Computed values

Compound, System, Theory, Remark, Energy of a shear domain wall (Frenkel-Kontorova model) [eV/nm], Energy of a tensile domain wall (Frenkel-Kontorova model) [eV/nm], Width of a tensile domain wall (Frenkel-Kontorova model) [nm]
parallel MoSi2N4 bilayer sliding from AbBcBbA BcCaCcB to AbBcBbA CaAbAaC stacking, "biaxial strain of -2%, stacking sequence read from the bottom up, capital letters denote anions", rev-vdW-DF2, not checked against measurements, 1.444, 2.471, 13.60
parallel-aligned 2L GaSe under interlayer sliding from AbbA-BccB to AbbA-CaaC stacking, "under a normal load of 2 GPa, stacking sequence read from the bottom, uppercase = anion", rev-vdW-DF2, not checked against measurements; sensitive to the choice of valence shells, 0.975, 1.565, 4.55
a bilayer of α-In2Se3-type Al2Se3 (fourfold side up) on α-In2Se3-type Al2Se3 (fourfold side down) sliding from AbBcA BaCcB to AbBcA CbAaC stacking, "sites lettered from the bottom, anions in capitals", LDA, not checked against measurements, 0.729, 1.239, 7.89
a parallel bilayer of GaS sliding from AbbA BccB to AbbA CaaC stacking, "under a vertical pressure of 4 GPa, sites lettered from the bottom, anions in capitals", r2SCAN+rVV10, not checked against measurements, 1.274, 2.059, 4.14
parallel-stacked AlS bilayer (GaSe structure) along the AbbA BccB → AbbA CaaC sliding path, "stacking sequence read from the bottom up, capital letters denote anions", optB86b-vdW, not checked against measurements, 0.655, 1.066, 7.22
bilayer of MoSiGeN4 (N-Si-N-Mo-N-Ge-N from the bottom) on MoSiGeN4 (N-Ge-N-Mo-N-Si-N from the bottom) sliding from AbBcBbA BcCaCcB to AbBcBbA CaAbAaC stacking, "stacking sequence read from the bottom up, capital letters denote anions", rev-vdW-DF2, not checked against measurements, 1.540, 2.598, 11.29